First-principles data

Formula  Space group  Theory  Remark  Formation energy [eV per atom]
Fe6Cu3PdNi2  P4/mmm  HSE06 hybrid DFT  doubtful: it includes the strain energy of another functional's geometry  -0.01